## rhombohedral BaSc(BO3)2 [R-3]
DFT (r2SCAN) results
magnetic moment: 0.10 μB/atom

## MnPd9Cu2 [P4/mmm]
DFT (r2SCAN) results
magnetic moment: 0.50 μB/atom

## cubic Rb2BiPuO6 [Fm-3m]
DFT (r2SCAN) results
magnetic moment: 0.00 μB/atom

## monoclinic YbSiN2 [P21/c]
DFT (r2SCAN) results
magnetic moment: 0.00 μB/atom